DFT results

With r2SCAN+rVV10, we obtain for MgZrRu2 (space group Fm-3m) a solar absorptance of a flat surface of 36 %, a plasmonic quality factor −ε1/ε2 at 633 nm of 0.38, an optical reflectivity at a wavelength of 633 nm of 44 %, a luminous transmittance in daylight (10 nm film) of 44 %, a ΔR between polarizations at 633 nm of 0 points and a ⟨ε2^inter⟩ (λ = 800–2500 nm) of 60.0.